{"formula": "chd adsorbed on Ru(0001) precovered with 1.9 (EtCp) per nm²", "case": "1.59 nm² cell, chd: 1,3-cyclohexadiene", "xc": "rev-vdW-DF2", "remark": "this method missed its lab check on clean surfaces", "adsorption energy (negative if bound) [eV]": -2.12}
{"formula": "first transition state for H₂SO₄-assisted hydrolysis of the Si–N bond in the silicon nitride cluster model Si(OH)₃-N(SiH₃)₂ in aqueous solution", "case": "3 further explicit waters, etchant at 1 mol/L, its parts already together, associative path; at this point: Si-O forms", "xc": "ωB97M-V/SMD//B3LYP-D4", "Si-N Wiberg bond order (bond to the leaving group)": 0.51, "intrinsic atomic orbital charge on the central Si [e]": 1.86, "intrinsic atomic orbital charge on the leaving N [e]": -1.11, "Si-O Wiberg bond order (forming bond)": 0.18}
{"formula": "Σ29 (730)[001] symmetric tilt grain boundary in fcc Al", "xc": "LAK + Landauer transport", "remark": "the same calculation in r2SCAN missed its lab check", "specific resistance [fΩ m²]": 0.411, "mean electron reflection probability [%]": 36.5, "Landauer conductance per area [×10¹⁵ S/m²]": 0.8869}
{"formula": "AuAl₂", "sg": "Fm-3m, no. 225", "case": "Va_{Au} defect", "xc": "r²SCAN + dilute-defect thermodynamics with r²SCAN vibrations", "remark": "this method missed its lab check on diffusion in compounds", "log10 of the equilibrium concentration per lattice site at 400 °C (stoichiometric crystal)": -14.3, "log10 of the equilibrium concentration per lattice site at 400 °C (0.2 at.% excess Al)": -9.4, "log10 of the equilibrium concentration per lattice site at 400 °C (0.2 at.% excess Au)": -19.3}